| Crystal | System | Theory | Remark | Result |
|---|---|---|---|---|
| Mo(110) slab with a p(2×1) array of O adatoms in threefold-coordinated hollows (½ monolayer) | Cl atom (bonded to 3 Mo of the surface) of reacted SiHCl3 (split into Cl2HSi (on O) and Cl (on Mo)), at a coverage of 0.89/nm² | RPBE ΔSCF on r²SCAN+rVV10 geometries | its lab check passed, but had no case like this; other products may be lower | Cl 2p3/2 core-electron binding energy (CEBE) from E_F on a scale anchored to one measured line 199.13 eV |
| bare (0001)-oriented β-Si3N4 surface | Cl atom (bonded to Zr, and to Si of the surface; one of 3 alike) of intact adsorbed ZrCl4, at a coverage of 0.67/nm² | PBEsol ΔSCF on r²SCAN+rVV10 geometries | its lab check passed, but had no case like this; the surface is metastable, as it has a lower form | Cl 2p3/2 core-electron binding energy (CEBE) from the adsorbate-free substrate's vacuum level on a scale anchored to one measured line 205.37 eV |
| pristine am-Al2O3 surface | Cl atom (in Cl3Ti; bonded to Ti, and to Al of the surface) of reacted TiCl4 (split into Cl3Ti (on Al and O) and Cl (on Al)), at a coverage of 0.90/nm² | PBEsol ΔSCF on r²SCAN+rVV10 geometries | its lab check passed, but had no case like this; one small patch, and a learned potential made the glass; other products may be lower | Cl 2p3/2 core-electron binding energy (CEBE) from the adsorbate-free substrate's vacuum level on a scale anchored to one measured line 205.80 eV |
| bare RuAl(110) surface | Cl atom (in ClSi; bonded to Si) of reacted SiCl2 (split into ClSi (on Al and Ru) and Cl (on Al and Ru)), at a coverage of 1.00/nm² | r²SCAN ΔSCF on r²SCAN+rVV10 geometries | its lab check passed, but had no case like this; other products may be lower | Cl 2p3/2 core-electron binding energy (CEBE) from E_F on a scale anchored to one measured line 198.98 eV |